DFT results

Sn2Pb2Se2TeS (P4/mmm), 1 + 1 superlattice by SevenNet-l3i5 (machine-learned potential) => average volume per atom 29.6 Å^3/atom